Calculated properties

- CdHg3STe3 in Pmm2, +2.25% uniaxial strain along [100]: PET-OMAD-S (machine-learned potential) volume 32.2 A^3/atom